{"compound": "ScPb2SbO6", "space_group": "Fm-3m", "method": "GGA-PBE", "ΔH_f [eV per atom]": -1.8}